DFT results

crystal, system, method, remark, result
gaseous CuF, name: copper monofluoride, ωB97M-V//ωB97X-D3(BJ), not checked against measurements, vertical electron affinity 1.16 eV; adiabatic electron affinity 1.19 eV; anion vertical detachment energy 1.30 eV
gaseous IrOI2, name: diiodooxoiridium, ωB97M-V//ωB97X-D3(BJ), "not checked against measurements; probably a little low, as the bonds to iodine come out too short", vertical electron affinity 2.71 eV; anion vertical detachment energy 3.44 eV
gaseous GeHI, name: iodogermylene, B2GP-PLYP-D3(BJ)//ωB97X-D3(BJ), "not checked against measurements; probably a little low, as the bonds to iodine come out too short", vertical electron affinity 1.29 eV; anion vertical detachment energy 1.55 eV
gaseous V(SH), name: (sulfanyl)vanadium, B2GP-PLYP-D3(BJ)//ωB97X-D3(BJ), "not checked against measurements; not a one-electron transition, so may not be a spectrum's first strong band", vertical electron affinity 0.98 eV; anion vertical detachment energy 1.12 eV
gaseous Sc(OMe), name: methoxoscandium, ωB97M-V//ωB97X-D3(BJ), not checked against measurements, vertical electron affinity 0.22 eV; adiabatic electron affinity 0.42 eV
gaseous SnBr3I, name: tribromoiodotin, B2GP-PLYP-D3(BJ)//ωB97X-D3(BJ), "not checked against measurements; probably a little low, as the bonds to iodine come out too short", vertical electron affinity 1.69 eV; anion vertical detachment energy 3.36 eV
gaseous Pd(O2CH), name: (formato)palladium, r2SCAN-D4//ωB97X-D3(BJ), not checked against measurements; lacks the spin-orbit correction, vertical electron affinity 1.07 eV
gaseous Ni(EtCp), name: (ethylcyclopentadienyl)nickel, PBE0-D3(BJ)//ωB97X-D3(BJ), not checked against measurements, vertical electron affinity 0.67 eV
gaseous LaI3, name: lanthanum triiodide, PBE0-D3(BJ)//ωB97X-D3(BJ), "not checked against measurements; probably a little low, as the bonds to iodine come out too short", vertical electron affinity 1.67 eV; anion vertical detachment energy 1.85 eV
gaseous CF2ClI, name: chlorodifluoroiodomethane, PBE0-D3(BJ)//ωB97X-D3(BJ), not checked against measurements, vertical electron affinity 0.29 eV; adiabatic electron affinity 1.50 eV; anion vertical detachment energy 2.80 eV
gaseous W(CO)4(CNMe), name: tetracarbonyl(methyl isocyanide)tungsten, ωB97M-V//ωB97X-D3(BJ), not checked against measurements, vertical electron affinity 1.29 eV; adiabatic electron affinity 1.59 eV; anion vertical detachment energy 2.09 eV
gaseous LaCl2I, name: dichloroiodolanthanum, ωB97M-V//ωB97X-D3(BJ), "not checked against measurements; probably a little low, as the bonds to iodine come out too short", vertical electron affinity 1.39 eV; anion vertical detachment energy 1.61 eV
gaseous RuO3, name: ruthenium trioxide, r2SCAN-D4//ωB97X-D3(BJ), not checked against measurements, vertical electron affinity 2.53 eV; adiabatic electron affinity 3.00 eV
gaseous IrBr, name: iridium monobromide, B2GP-PLYP-D3(BJ)//ωB97X-D3(BJ), "not checked against measurements; includes a large, rough spin-orbit shift", vertical electron affinity 1.75 eV
gaseous NiO, name: nickel monoxide, B2GP-PLYP-D3(BJ)//ωB97X-D3(BJ), not checked against measurements; spin-contaminated, vertical electron affinity 1.97 eV
gaseous InBrI, name: bromoiodoindium, ωB97M-V//ωB97X-D3(BJ), "not checked against measurements; probably a little low, as the bonds to iodine come out too short", vertical electron affinity 2.65 eV; anion vertical detachment energy 3.56 eV
gaseous InI, name: indium monoiodide, ωB97M-V//ωB97X-D3(BJ), "not checked against measurements; probably a little low, as the bonds to iodine come out too short", vertical electron affinity 0.51 eV; anion vertical detachment energy 0.69 eV
gaseous OsO4, name: osmium tetroxide, B2GP-PLYP-D3(BJ)//ωB97X-D3(BJ), not checked against measurements, vertical electron affinity 1.27 eV; adiabatic electron affinity 1.90 eV; anion vertical detachment energy 1.88 eV
gaseous IrI3, name: iridium triiodide, B2GP-PLYP-D3(BJ)//ωB97X-D3(BJ), "not checked against measurements; a ground state's spin is unsure; spin-contaminated; probably a little low, as the bonds to iodine come out too short", vertical electron affinity 2.50 eV
gaseous MoF(NH2), name: amidofluoromolybdenum, B2GP-PLYP-D3(BJ)//ωB97X-D3(BJ), not checked against measurements; spin-contaminated, vertical electron affinity 0.59 eV
gaseous MoCl5(NHtBu), name: (tert-butylamido)pentachloromolybdenum, ωB97M-V//ωB97X-D3(BJ), not checked against measurements; far from the other functionals; the neutral has a lower form, vertical electron affinity 4.20 eV; adiabatic electron affinity (the anion is in loosely held pieces) 5.37 eV
gaseous Pt(PF3), name: (trifluorophosphine)platinum, ωB97M-V//ωB97X-D3(BJ), not checked against measurements, vertical electron affinity 0.98 eV; adiabatic electron affinity 1.19 eV; anion vertical detachment energy 1.34 eV
gaseous IrI2, name: iridium diiodide, CCSD(T)//ωB97X-D3(BJ), "not checked against measurements; probably a little low, as the bonds to iodine come out too short", vertical electron affinity 3.16 eV; anion vertical detachment energy 3.30 eV
gaseous GaI, name: gallium monoiodide, CCSD(T)//ωB97X-D3(BJ), "not checked against measurements; probably a little low, as the bonds to iodine come out too short", vertical electron affinity 0.33 eV; anion vertical detachment energy 0.56 eV
gaseous GaH2I, name: dihydridoiodogallium, PBE0-D3(BJ)//ωB97X-D3(BJ), "not checked against measurements; probably a little low, as the bonds to iodine come out too short", vertical electron affinity 0.45 eV; anion vertical detachment energy 1.86 eV
gaseous ZrOBr, name: bromooxozirconium, B2GP-PLYP-D3(BJ)//ωB97X-D3(BJ), not checked against measurements; spin-contaminated, vertical electron affinity 1.40 eV
gaseous SiFBrI2, name: bromofluorodiiodosilane, CCSD(T)//ωB97X-D3(BJ), not checked against measurements, vertical electron affinity 0.16 eV; adiabatic electron affinity 1.45 eV; anion vertical detachment energy 2.60 eV
gaseous GeF2I2, name: difluorodiiodogermane, PBE0-D3(BJ)//ωB97X-D3(BJ), "not checked against measurements; probably a little low, as the bonds to iodine come out too short", vertical electron affinity 1.19 eV; anion vertical detachment energy 3.38 eV
gaseous RhOI, name: iodooxorhodium, r2SCAN-D4//ωB97X-D3(BJ), "not checked against measurements; probably a little low, as the bonds to iodine come out too short", vertical electron affinity 2.32 eV; anion vertical detachment energy 3.10 eV
gaseous (CF3CO)2O, name: trifluoroacetic anhydride, B2GP-PLYP-D3(BJ)//ωB97X-D3(BJ), not checked against measurements, vertical electron affinity 0.50 eV; anion vertical detachment energy 2.69 eV
gaseous IrS2, name: iridium disulfide, PBE0-D3(BJ)//ωB97X-D3(BJ), not checked against measurements; lacks the spin-orbit correction, vertical electron affinity 2.69 eV
gaseous Ru(allyl)I, name: (allyl)iodoruthenium, ωB97M-V//ωB97X-D3(BJ), "not checked against measurements; probably a little low, as the bonds to iodine come out too short", vertical electron affinity 1.80 eV; anion vertical detachment energy 1.98 eV